Crystal	Symmetry	Theory	Plasma frequency ωp [eV]	vF,rms [×10⁵ m/s]	ρ0λ product [×10⁻¹⁶ Ω m²]	Minimum plasma frequency [eV]	Largest principal value of ωp [eV]	Resistivity × MFP along the best axis [×10⁻¹⁶ Ω m²]
BaIr2B2	I4/mmm	r2SCAN	3.24	5.60	27.4	2.60	3.51	23.4
Sc6NS2	P21/c	r2SCAN	1.81	1.68	27.5	1.35	2.13	20.8
CuNiSe2	Pc	r2SCAN	3.24	3.73	19.1	2.67	3.95	13.8
SrNi2Ge2	P4/nmm	r2SCAN	4.64	5.23	12.3	3.11	5.24	9.37
ScNi2In	Pmma	r2SCAN	4.20	3.75	11.5	3.57	4.74	8.74
LaRhZn3	P21/m	r2SCAN	3.86	4.73	16.6	3.05	4.86	11.2
Y2MnPt3Ge4	P-4m2	r2SCAN	3.06	4.90	26.9	2.74	3.21	25.3
Ir8Cu	I4/mmm	r2SCAN	4.70	3.53	8.46	4.59	4.91	7.59